Calculated properties

r2SCAN meta-GGA run on a-GaZnO (Ga:Zn = 1:5), Zn atom (bonded to 4 O; 2.11 Å from the defect) at an O vacancy (charge +2; the missing O was bonded to 4 Zn; nearest metals Zn at 2.1 Å, Zn at 2.3 Å, Zn at 2.3 Å, Zn at 2.4 Å and Zn at 2.9 Å) (remark: such values missed their lab check; a learned potential made the glass) finished: ⁶⁷Zn NMR quadrupolar coupling parameter C_Q = 41.6 MHz, EFG asymmetry parameter η = 0.73
HISS run on a Si dangling bond (backed by three N) near the interface of Si3N4 on the polar faces of GaN, 1.0 Å into the amorphous Si3N4 from interface 2, the N face, (000-1), of GaN against Si3N4, total charge 0, reaction: Si-H + NH3 → Si-NH2 + H2 (remark: one path at one site in one model; not checked against measurements) finished: IS energy vs. isolated neutral passivated site + NH3(g) = 0.31 eV, energy of the transition state with respect to a lone neutral passivated site and a free NH3 molecule = 2.60 eV, energy of the final state with respect to the neutral passivated site alone and a free NH3 molecule = 1.28 eV
LAK run on Ni5 P3 Sr1 (Cmcm, #63), r²SCAN geometry, a < c < b setting finished: specific Sharvin conductance, (001) plane = 0.306 ×10¹⁵ S/m², specific Sharvin conductance, (100) plane = 0.421 ×10¹⁵ S/m², specific Sharvin conductance, (010) plane = 0.280 ×10¹⁵ S/m², specific Sharvin conductance, (110) plane = 0.416 ×10¹⁵ S/m², specific Sharvin conductance, (101) plane = 0.424 ×10¹⁵ S/m², specific Sharvin conductance, (011) plane = 0.310 ×10¹⁵ S/m²
LAK + defect scattering theory run on Al1 Pt1 (P2_13, #198), off-center O_Al (remark: not checked against measurements; only the initial slope, as a whole at.% may add far less; spin-orbit coupling would change it) finished: Δρ0/c in the dilute limit = 144 μΩ cm per at.%
DFT (PBEsol) run on clean (2 × 1) Si(001) surface, band of the wag of PH2 bonded to Si (one mode per cell) at the reacting site after the step PH3(g) → PH2* + H* (at the two atoms of one dimer (bare Si and bare Ge)), 2.4 nm² surface cell (remark: the product may have lower forms) finished: harmonic wavenumber = 612 1/cm
r2SCAN meta-GGA run on Al2 Cu1 (I4/mcm, #140), freestanding [100]-oriented nanowire, 0.8 nm in diameter,, longitudinal transport at 300 K, one 21-atom Al14Cu7 unit per period (remark: not checked against measurements) finished: G_ball = 4.95 G₀, ballistic conductance per unit cross-sectional area = 0.763 ×10¹⁵ S/m², bulk-normalized ballistic conductance per area = 0.822, conductivity relative to bulk at the same constant relaxation time = 0.632
transition-state theory on r2SCAN+rVV10 run on bare (0001) face of ruthenium, reaction Hf(NMe2)4 → Hf(NMe2)3* + NMe2* (Hf(NMe2)4 = tetrakis(dimethylamido)hafnium) at a full inhibitor layer of 3-hexyne (bound by hexyne → C6H9* + ½ H2; 3.2 per nm²), less one molecule per cell,, lateral cell area 1.57 nm², under 10 Pa of gas (remark: not checked against measurements; from a constrained structure, not a true saddle; the final products' energy is unknown; with estimated vibrations) finished: log10 of the net rate per site in s⁻¹ at 150 °C, ignoring competing reactions = -21.1, log10 of the net rate per site in s⁻¹ at 250 °C, ignoring competing reactions = -18.4, log10 of the net rate per site in s⁻¹ at 350 °C, ignoring competing reactions = -16.5
PBE0-D3(BJ) run on gas-phase reaction InMe2(OtBu) → InMe2(OH) + Me2C=CH2 (remark: not checked against measurements) finished: one-step enthalpic barrier at 298 K = 240.6 kJ mol⁻¹, ΔS‡ (298 K, 1 bar), one step = 11 J/(mol K)
r2SCAN meta-GGA run on interstitial N at the coincidence interface of tetragonal MoSi2(110) with β-Si3N4(0001), interfacial solute density of one atom per 0.53 nm², 3:1 surface cells in coincidence at 29.9°, Si3N4 side strained by 3.1% and 2.8% (remark: not checked against measurements; an idealized interface, with no sites tried inside the Si3N4; the fracture surfaces are metastable; includes a transfer of charge that parted faces wouldn't have) finished: interstitial-solute segregation energy to the Si3N4 fracture surface from bulk MoSi2 (negative for favorable segregation) = -2.46 eV
ωB97M-V/SMD//B3LYP-D4 run on aqueous oxidation of the Si-Si bond of SiH(GeH3)(SiH3)-SiH3 (a cluster model of SiGe) by HO2⁻, 3 more waters included explicitly, 1 mol dm⁻³ etchant, oxidation proceeds stepwise (remark: this method missed its lab check) finished: electronic energy of the reactant complex relative to the isolated reactants = -34.6 kJ mol⁻¹, electronic energy of the intermediate relative to the separated reactants (with the bond whole) = -44.7 kJ/mol, electronic energy of the second transition state relative to the separated reactants (Si-O forms, Si-Si breaks and O-O breaks) = -8.8 kJ/mol, relative electronic energy of the product complex (separated reactants set to zero) = -541.4 kJ mol⁻¹
r2SCAN on HSE06 geometries run on monoclinic HfO2 (P21/c), vacancy of Hf, charge +1, spin 1/2, about C1 symmetry, nucleus: Hf with 7 O at 2.01 to 2.36 Å, 2.1 Å from the atom with the most spin (remark: a lower, rearranged state exists; the state is in doubt; the isotropic part lacks core polarization) finished: ¹⁷⁷Hf Fermi contact hyperfine interaction = -29.4 MHz, ¹⁷⁷Hf anisotropic hyperfine parameter b (A∥ = a + 2b) = 1.22 MHz
transition-state theory on ωB97M-V//r2SCAN+rVV10 run on a-SiO2 slab with 4.1 surface OH per nm², reaction O-H* + Ru(EtCp)(NC4H4) → O-Ru(EtCp)* + pyrrole (Ru(EtCp)(NC4H4) = (ethylcyclopentadienyl)(pyrrolyl)ruthenium) at a full inhibitor layer of acetic acid (bound by AcOH + OH* → C2H3O2* + H2O; 3.4 per nm²), less one molecule per cell,, lateral cell area 1.45 nm², under 10 Pa of gas (remark: not checked against measurements; one patch of a glass that a learned potential made; the slab has a lower form; with estimated vibrations) finished: log10 of the net rate per site in s⁻¹ at 150 °C, ignoring competing reactions = -8.5, log10 of the net rate per site in s⁻¹ at 250 °C, ignoring competing reactions = -7.3, log10 of the net rate per site in s⁻¹ at 350 °C, ignoring competing reactions = -6.4
transition-state theory on optB88-vdW//r2SCAN+rVV10 run on a-Al2O3 slab with 7.2 surface OH per nm², reaction O-H* + MoCl5 → O-MoCl4* + HCl at a full inhibitor layer of butylphosphonic acid (bound by BuPO3H2 + OH* → PC4H10O3* + H2O; 5.4 per nm²), less one molecule per cell,, lateral cell area 1.11 nm², under 10 Pa of gas (remark: not checked against measurements; from a constrained structure, not a true saddle; one patch of a glass that a learned potential made; the reference layer relaxed to a lower form; the slab has a lower form; the true top may be higher; with estimated vibrations) finished: log10 of the rate constant from the adsorbed state in s⁻¹ at 400 °C = -7.4
rev-vdW-DF2//r2SCAN+rVV10 run on fluorinated monoclinic ZrO2(-111) surface at a F coverage of 18.0 nm⁻², reaction Zr* + 4 F* + 3 H2(g) → Zr vacancy + ZrH3F(g) + 3 HF(g) at a top Zr atom (originally bonded to already come out onto the surface, 6.4 Å from its site, and has 6 F), restructured surface, 1.33 nm² supercell (remark: r2SCAN+rVV10 missed its lab check on which materials etch; the surface has many rebuilt forms, and lower ones may exist; the surface is metastable, as it has a lower form) finished: ΔE_rxn per atom removed (overall reaction) = 9.01 eV
optB88-vdW//r2SCAN+rVV10 run on a-Si3N4 with 4.3 NH2/nm² and 4.3 NH/nm², reaction N-H* + SiH(NMe2)3 → N-SiH(NMe2)2* + HNMe2 (SiH(NMe2)3 = tris(dimethylamino)silane), surface cell area 1.16 nm² (remark: r2SCAN+rVV10 missed its lab check on barriers; its edge-sharing tetrahedra may be unusually reactive; one patch of a glass that a learned potential made; the adsorbed and transition states count from slightly different forms of the surface; the slab has a lower form) finished: ΔE‡ (from the adsorbed state) = 1.30 eV
PBEsol ΔSCF on r2SCAN+rVV10 geometries run on Ir(111), with a quarter layer of O in fcc hollows (2×2), C atom (bonded to O, and to Ir of the surface) of intact adsorbed Mo(CO)6, coverage 0.98 per nm² (remark: not checked against measurements; partly dissociated, with a bond stretched by over 18%; at best metastable, as a reacted form is lower; a bond of the surface opens) finished: C 1s core-level shift (work function of the adsorbate-free surface added) with respect to C bound to O and Mo in gaseous molybdenum hexacarbonyl = -1.51 eV